Within r²SCAN, hexagonal PuH3 (P6_3/mmc) is found to have a net magnetic moment μ of 0.0 μB per atom.